compound & space group & case & method & remark & result \\
\hline
TiSi2 & Cmcm & self-supporting film (orientation (001), thickness 1.07 nm), 6 atomic layers & PBEsol on rescaled r2SCAN geometries & this method missed its lab check on elements' work functions & work function Φ 4.51 eV \\
TiN(100) slab, initially bare, with S surface coverage of 1.4 atoms per square nanometre & - & 0.71 nm² cell & rev-vdW-DF2//r2SCAN+rVV10 & a rebuilt layer, which a real surface needn't reach & Φ 4.85 eV; shift in work function (ΔΦ) caused by the surface modification 1.66 eV \\
OsAl & Pm-3m & isolated [111] nanowire with a diameter of 0.96 nm, made, 28 atoms per repeat, as Al14Os14 & r2SCAN meta-GGA & this method missed its lab check on elements' work functions; magnetic here, unlike the bulk, perhaps spuriously & work function Φ 4.88 eV \\
Ta2N & P-3m1 & self-supporting film (orientation (0001), thickness 2.94 nm), 18 atomic layers, both faces Ta-terminated and cut 1.26 Å above the next N layer & r2SCAN meta-GGA & this method missed its lab check on elements' work functions & work function Φ 4.93 eV \\
Pt & Fm-3m & free-standing 1.13 nm thick (111) film, 5 atomic layers, with 7.5 F atoms/nm² adsorbed in an ordered layer on the top face & r2SCAN on rescaled PBEsol geometries & this method missed its lab check on elements' work functions & (Φ_top + Φ_bottom)/2 6.89 eV \\
adlayer of Me-amd on Al/Cu-terminated θ-CuAl2(101) & - & 1.88 nm² cell, Me-amd: N,N'-dimethylacetamidinate & rev-vdW-DF2 & the surface itself rearranges; may be far too high, as forms that rebuild the surface were set aside & work function at an adsorbate density of 4.8 nm⁻² 2.27 eV; layer-averaged Bader charge of the adsorbates at a surface density of 4.8 nm⁻² -0.90 e \\
TaN & Fm-3m & self-supporting film (orientation (100), thickness 1.76 nm), 8 atomic layers & PBEsol on rescaled r2SCAN geometries & this method missed its lab check on elements' work functions & work function Φ 3.24 eV \\
initially bare Ru(10-10), after adsorbing 2.2 Cl per nm² & - & 0.92 nm² cell & RPBE//r2SCAN+rVV10 & its electronic state is in doubt; r2SCAN+rVV10 missed its lab check on level shifts; r2SCAN+rVV10's magnetism here may be an artefact & Φ 4.95 eV; shift in work function (ΔΦ) caused by the surface modification 0.38 eV \\
VSi2 & P6_222 & isolated [0001] nanowire with a diameter of 0.61 nm, made, 15 atoms per repeat, as V5Si10 & r2SCAN meta-GGA & this method missed its lab check on elements' work functions; partly reconstructed from the ideal cut; magnetic here, unlike the bulk, perhaps spuriously & work function Φ 4.84 eV \\
Ru2Al3 & I4/mmm & free-standing 0.44 nm thick (110) film, 2 atomic layers & RPBE on rescaled r2SCAN geometries & this method missed its lab check on elements' work functions & work function Φ 4.46 eV \\
PdSi & Pnma & isolated [100] nanowire with a diameter of 0.64 nm, made, 12 atoms per repeat, as Pd6Si6 & r2SCAN meta-GGA & this method missed its lab check on elements' work functions; counted from a Fermi level inside its gap & work function Φ 4.80 eV \\
Pd2Al3 & P-3m1 & free-standing 0.63 nm diameter [0001] nanowire, 10 atoms per repeat, as Al6Pd4 & RPBE on rescaled r2SCAN geometries & this method missed its lab check on elements' work functions; counted from a Fermi level inside its gap & work function Φ 4.26 eV \\